Within DFT-PBEsol, Ba2TlPCl2 in P-6m2 (+4.5% biaxial strain in the (0001) plane) (remark: doubtful) is found to have an orientationally averaged effective hole mass (harmonic average) of 2.486 m_0.
Within DFT-PBEsol, SrV$_{3}$O$_{8}$ in P2$_{1}$/m, monoclinic (remark: doubtful: the gap is so narrow that the bands may be inverted) is found to have an orientationally averaged effective hole mass (harmonic average) of 1.159 m_0.
HgO in P3221 (+1% uniaxial strain along [11-20]) was studied in r2SCAN+D3(BJ) (remark: doubtful), where its orientationally averaged effective hole mass (harmonic average) equals 1.546 m_0.
Ca$_{3}$SeTe$_{2}$ in P$\bar{3}$m1, trigonal was studied in DFT-r2SCAN, where its orientationally averaged effective hole mass (harmonic average) equals 0.385 m_0, its Hill shear modulus equals 28.99 GPa, its aggregate Young's modulus Y (VRH) equals 71.14 GPa, its C11 equals 79.54 GPa and its C12 equals 22.58 GPa.
C$_{5}$H$_{10}$N$_{2}$O$_{7}$P$_{2}$ in P$\bar{1}$, triclinic was studied in rVV10 (remark: doubtful), where its orientationally averaged effective hole mass (harmonic average) equals 3.770 m_0.
Within rev-vdW-DF2, molybdenum(IV) selenide in P$\bar{6}$m2, hexagonal (P = 4 GPa) is found to have an orientationally averaged effective hole mass (harmonic average) of 0.959 m_0. Experiment gives MoSe2 (phase not stated) a hole mass of 0.67 m_e (monolayer, spin-resolved, lighter of two spin-split valence bands).
C$_{10}$H$_{8}$As$_{3}$O$_{6}$V in C2, monoclinic was studied in rVV10 (remark: doubtful), where its orientationally averaged effective hole mass (harmonic average) equals 4.228 m_0.
ZnAs$_{2}$Te in R3m, rhombohedral (-0.5% biaxial strain parallel to (0001)) was studied in DFT (LDA), where its orientationally averaged effective hole mass (harmonic average) equals 0.218 m_0, its energy difference ΔE with respect to the unstrained lattice equals 0.413 meV/atom and its average in-plane stress (tensile positive) equals -0.547 GPa.
Ge$_{2}$Se$_{5}$ in C2/m, monoclinic was studied in mTASK (remark: doubtful), where its orientationally averaged effective hole mass (harmonic average) equals 0.451 m_0.
Cs$_{2}$TlCl$_{5}$ in I4mm, tetragonal (uniaxially strained by +1.5% along [110], zero transverse strain) was studied in DFT (LDA), where its orientationally averaged effective hole mass (harmonic average) equals 1.614 m_0, its energy difference ΔE with respect to the unstrained lattice equals 0.639 meV/atom and its stress along the uniaxial loading direction (positive for tension) equals 0.417 GPa.
GaAlN$_{2}$ in Cm, monoclinic ((100) in-plane biaxial strain of +1.5%, no out-of-plane cell relaxation) was studied in AM05, where its orientationally averaged effective hole mass (harmonic average) equals 0.538 m_0.
CdSn3O4 in I4mm was studied in rVV10, where its orientationally averaged effective hole mass (harmonic average) equals 0.815 m_0.
BiTlF$_{6}$ in Fm$\bar{3}$m, cubic (uniaxially strained by +2.4% along [001]) was studied in DFT-PBEsol, where its orientationally averaged effective hole mass (harmonic average) equals 0.727 m_0, its energy difference ΔE with respect to the unstrained lattice equals 6.006 meV/atom and its stress along the uniaxial loading direction (positive for tension) equals 3.809 GPa.
Ba3PbS4 in P4/mmm was studied in BEEF-vdW, where its orientationally averaged effective hole mass (harmonic average) equals 0.375 m_0.
Cd$_{6}$S$_{2}$SeTe$_{3}$ in Cm, monoclinic was studied in DFT-r2SCAN, where its orientationally averaged effective hole mass (harmonic average) equals 0.237 m_0.
Within DFT (LDA), silicon(IV) chloride in I$\bar{4}$3m, cubic is found to have an orientationally averaged effective hole mass (harmonic average) of 1.695 m_0.
C$_{10}$H$_{6}$Ga$_{2}$F$_{4}$N$_{4}$ in C2/m, monoclinic (uniaxially strained by +1.5% along [001]) was studied in rVV10 (remark: doubtful), where its orientationally averaged effective hole mass (harmonic average) equals 4.222 m_0.
Within DFT-r2SCAN, H$_{4}$MnAs$_{3}$NS$_{6}$ in R3, rhombohedral (+0.75% biaxial strain parallel to (0001)) is found to have an orientationally averaged effective hole mass (harmonic average) of 2.001 m_0, a max. atomic spin moment m$_{s}$ of 4.448 μB, an energy difference ΔE with respect to the unstrained lattice of 0.434 meV/atom and an average in-plane stress (tensile positive) of 0.500 GPa.
Within DFT-r2SCAN, Pb$_{3}$Nb$_{2}$O$_{8}$ in R$\bar{3}$m, rhombohedral is found to have an orientationally averaged effective hole mass (harmonic average) of 0.922 m_0.
CsRbMnF$_{5}$ in Pmmm, orthorhombic was studied in vdW-DF2 (remark: doubtful), where its orientationally averaged effective hole mass (harmonic average) equals 1.701 m_0.
Within r2SCAN+D3(BJ), C$_{10}$H$_{4}$I$_{2}$N$_{4}$S$_{4}$ in P2$_{1}$/c, monoclinic (remark: doubtful: it relaxed to a cell whose proportions differ from the given one's by over 8%) is found to have an orientationally averaged effective hole mass (harmonic average) of 0.871 m_0.
In7GaSe4S4 in P3m1 (at 1 GPa) was studied in rev-vdW-DF2, where its orientationally averaged effective hole mass (harmonic average) equals 0.167 m_0.
ScInO$_{3}$ in P2/m, monoclinic (keeping the GaInO$_{3}$ lattice) was studied in GAM (remark: doubtful), where its orientationally averaged effective hole mass (harmonic average) equals 1.998 m_0.
Within DFT-r2SCAN, Mg2Zn5S5Se2 in Cm is found to have an orientationally averaged effective hole mass (harmonic average) of 0.494 m_0 and a median energy of optical transitions of 6.680 eV.
La$_{2}$YIn$_{3}$S$_{6}$ in C2/m, monoclinic (+1.5% biaxial strain parallel to (010)) was studied in DFT-PBEsol, where its orientationally averaged effective hole mass (harmonic average) equals 0.337 m_0, its energy difference ΔE with respect to the unstrained lattice equals 3.012 meV/atom and its average in-plane stress (tensile positive) equals 1.245 GPa.
Within DFT-r2SCAN, cobalt phosphosulphide in Pca2$_{1}$, orthorhombic (remark: doubtful) is found to have an orientationally averaged effective hole mass (harmonic average) of 0.505 m_0.
BaSrNb4O12 in P2/m (-2.4% biaxial strain in the (100) plane) was studied in BEEF-vdW, where its orientationally averaged effective hole mass (harmonic average) equals 1.914 m_0.
CsLaSeTe in R3m, rhombohedral was studied in DFT-PBEsol, where its orientationally averaged effective hole mass (harmonic average) equals 0.538 m_0, its Hill shear modulus equals 16.59 GPa, its aggregate Young's modulus Y (VRH) equals 42.11 GPa, its C11 equals 53.53 GPa and its C12 equals 16.89 GPa.
Within SCAN+rVV10, CTe2 in Pbcn is found to have an orientationally averaged effective hole mass (harmonic average) of 0.470 m_0.
Within DFT-r2SCAN, TlSeS in P21/c is found to have an orientationally averaged effective hole mass (harmonic average) of 0.466 m_0.
CaBeP$_{2}$Te$_{3}$Se$_{3}$ in P1, triclinic was studied in rev-vdW-DF2 (remark: doubtful), where its orientationally averaged effective hole mass (harmonic average) equals 0.538 m_0.
Na2PtC6N6 in P-31m was studied in DFT-HSE06 (remark: doubtful), where its orientationally averaged effective hole mass (harmonic average) equals 3.208 m_0.